Simulation summary

Crystal, Case, Method, Remark, "q(EF = E_VBM), a-Si3N4 [e]", Stable charge state at the CBM of amorphous Si3N4 [e]
N substituting for O near the interface of SiO2 on Si3N4, "5.2 Å into the amorphous SiO2 from interface 2, at a site bonded to 2 Si", TASK, one site in one model; shallow levels aren't counted, 0.00, -1